Calculated properties

Within HSE, AlC2Ti2V (space group P63mc, #186) is found to have a theoretical electronic band gap of 0.00 eV. BaCl2HgO2Sn (space group Cm, #8) was studied in r²SCAN (remark: without LO-TO splitting), where its top zone-centre optical mode equals 557 1/cm. Within r²SCAN+D3(BJ), AuS3Sb (space group Cmc21, #36) is found to have a heat of formation of -0.22 eV atom⁻¹. AlBiF6 (space group R-3, #148) (at a pressure of 8 GPa) was studied in r²SCAN, where its V/N equals 11.7 Å^3/atom. RbCl2F (space group P4/mmm) (-0.5% uniaxial strain along [100]) was studied in DFT-LDA, where its V/N equals 24.3 Å^3/atom. AgAuCaMg (space group F-43m, #216) was studied in HISS, where its DOS near E_F (about ±0.2 eV) equals 0.357 states/eV per atom, its Fermi-surface average of v_F equals 10.57 10⁵ m/s, its modulus of rigidity (Hill average) equals 13.15 GPa, its isotropic Young's modulus in the Voigt–Reuss–Hill (VRH) scheme equals 36.47 GPa, its single-crystal elastic constant C11 equals 73.91 GPa and its single-crystal elastic constant C12 equals 43.62 GPa. F3K2Rb (space group Immm, #71) was studied in r²SCAN, where its ε_∞ (isotropic average) equals 1.941 and its directionally averaged long-wavelength refractive index equals 1.393. Within GGA-PBEsol, AuSc3Si2Zn3 (space group P-62m, #189) is found to have a frequency of the lowest Γ-point optical mode (negative values denote imaginary frequencies) of 107.7 1/cm, a phonon contribution to the basal-plane electrical resistivity at 300 K of 29.13 uOhm cm, a ρ_c (phonon-limited, 300 K) of 15.89 uOhm cm, an electron-phonon interaction constant lambda of 0.136 and an electron MFP at 300 K of 14.36 nm.